Calculated properties

The (010) surface of MgPtPd4 (Cmmm) (11.6 Å film) was studied in r2SCAN+SOC, where its work function equals 4.9 eV.
Within TM, Ti2Si (I4/mcm, tetragonal) is found to have a density of states within about 0.4 eV of the Fermi level of 0.604 states/eV per atom.
Within HSE06+D3(BJ), a Bi substitutional on Ta in TaMoS4 (R3m, rhombohedral) (1 in 4) is found to have a substitution energy of 5.8 eV.
A neutral Pt-on-Ru antisite in RuRh2Pt (I-4m2) (32-atom cell) was studied in r2SCAN, where its density of states within about 0.4 eV of the Fermi level equals 1.209 states/eV per atom.
The neutral Cl vacancy (site 1 of 2) in Na2ScAgCl6 (R3, rhombohedral) (30-atom cell) was studied in PBEsol (remark: doubtful), where its net spin moment of the cell equals 1 μB.
Within HSE06, a Se substitutional on Br (6-fold site) in RbLiBr2 (P4/nmm, tetragonal) (1 in 16) (remark: doubtful: the cell's symmetry or starting geometry may have kept it from a lower structure) is found to have a calculated widest gap near the Fermi level of 3.697 eV and a calculated gap between filled and empty levels of 0.000 eV.
Within r2SCAN+D3(BJ)-ATM, the Au2In (101) surface (I4/mcm, tetragonal) (13.6 Å film) is found to have a work function of 4.6 eV.
Within HSE06, the (001) surface of tetragonal YNbO4 (I41/a) (5.4 Å film) is found to have an ionization energy of 8.3 eV.
A neutral interstitial C atom in Sr3Pt4Zn4 (I-42m, tetragonal) (33-atom cell, from the pure elements) was studied in r2SCAN+SOC (remark: doubtful: it includes the strain energy of another functional's geometry), where its defect formation energy equals 1.9 eV.
Within PBEsol, the Na4TlI5 (010) surface (Immm, orthorhombic) (6.6 Å film) is found to have an ionization energy of 5.7 eV.
La4AlInO (I4mm, tetragonal) was studied in r2SCAN+D3(BJ), where its volume equals 29 Å³/atom.
Within PBEsol, a neutral N vacancy (next to 2 Ni) in Ca2CoNiN2 (Pmmm) (24-atom cell) (remark: doubtful) is found to have a spin polarisation near the Fermi level of -14.21 %, a net spin moment of the cell of 1.143 μB and a largest spin moment on one atom of 0.829 μB.